diamond cubic Si in Fd-3m, S on Si's site next to interstitial Cl, charge 0, spin 1/2, about Cs symmetry, nucleus: Si with 4 Si at 2.35 to 2.36 Å, 3.4 Å from the atom with the most spin
functional: r²SCAN on HSE06 geometries
net spin within the atom's Voronoi cell: 0.022 electrons

4H-SiC in P63mc, Mn on Si's site, 4H polytype, charge -2, spin 5/2, on the hexagonal site of Si, about C3v symmetry, nucleus: Si with 4 C at 1.82 to 1.90 Å, 3.08 Å from the atom with the most spin, mean of 3 alike
functional: HSE06
net spin within the atom's Voronoi cell: 0.019 electrons
site-projected net spin of s character (PAW sphere): 0.003 electrons
p-orbital spin population in the atom's PAW sphere: 0.005 electrons
d contribution to the site's PAW-sphere spin magnetisation: 0.003 electrons

β-Si3N4 in P63/m, C on N's site next to C on Si's site, charge 0, spin 1/2, on the N site with 3 Si at a mean 1.73 Å, about Cs symmetry, nucleus: Si with 3 N at 1.72 to 1.75 Å and 1 C at 1.86 Å, 1.86 Å from the atom with the most spin
functional: PBEsol on HSE06 geometries
net spin within the atom's Voronoi cell: 0.021 electrons

monoclinic HfO2 in P21/c, Cr on Hf's site, charge +2, spin 1, about C1 symmetry, nucleus: Hf with 7 O at 2.03 to 2.24 Å, 3.08 Å from the atom with the most spin
functional: PBEsol on HSE06 geometries
remark: a lower, rearranged state exists; not a gapped ground state in this method
net spin within the atom's Voronoi cell: 0.008 electrons